ordered Ge0.5Si0.5O2 [No. 65] was studied in GGA-PBE, where its formation enthalpy equals -2.04 eV/atom. Within SevenNet-0 (machine-learned potential), ordered Mg0.125Cd0.25Zn0.625Te [No. 156] is found to have a formation enthalpy of -0.53 eV/atom.